Computed values

Formula, Space group, Case, Theory, Result
Ni4TiMg, "F-43m, cubic", -, r²SCAN, crystal density 6.868 g/cm³; average nearest-neighbour interatomic distance 2.491 Å; unit-cell parameter a 6.671 Å; mean bond length between the Ti site and its 16 nearest neighbours 2.797 Å
P2Te, "P2_1/m, monoclinic", -, rev-vdW-DF2, DOS within ~0.2 eV of E_F 0.080 states/eV per atom
LiHSe, Cc, +1.6% uniaxial strain along [001], PET-OMat-S (machine-learned potential), energy difference ΔE with respect to the unstrained lattice 0.353 meV per atom; tension-positive uniaxial stress 0.379 GPa
SnTaSSe3, "P3m1, trigonal", +1.5% shear strain between [11-20] and [1-100], r2SCAN+D3(BJ), lowest zone-centre optic mode frequency (negative when imaginary) 22.32 cm-1
HgRb4P2, "R-3m, rhombohedral", -, PBEsol, lowest zone-centre optic mode frequency (negative when imaginary) 39.17 cm-1
RhV3Hf2, "R-3m, rhombohedral", -, SevenNet-l3i5 (machine-learned potential), K_0 169 GPa
Ge3SnO8, Pmmm, -, r²SCAN, crystal density 6.413 g/cm³; average nearest-neighbour interatomic distance 1.900 Å; unit-cell parameter a 2.957 Å; b-axis lattice constant 6.355 Å; unit-cell parameter c 6.403 Å; mean bond length between the Sn site and its 6 nearest neighbours 2.004 Å
GaBr2I, P63/mmc, -1% biaxial strain in the (11-20) plane, HISS, theoretical energy band gap 2.13 eV